Formula	Case	Functional	Remark	Site-to-site standard deviation of the initial-state gallium 1s core-level shift [eV]	Minimum initial-state Ga 1s binding energy shift relative to the mean [eV]	Initial-state E_B,max − ⟨E_B⟩ for the Ga 1s level of these atoms [eV]
a-InGaZnO (In:Ga:Zn = 1:3:6)	21 Ga atoms, defect-free, quenched sample 7	DFT-r2SCAN	not checked against measurements; a learned potential made the glass	0.19	-0.36	0.33
amorphous In-Ga oxide (In:Ga = 3:1)	18 Ga atoms, defect-free, quenched sample 8	DFT-r2SCAN	not checked against measurements; a learned potential made the glass	0.17	-0.23	0.34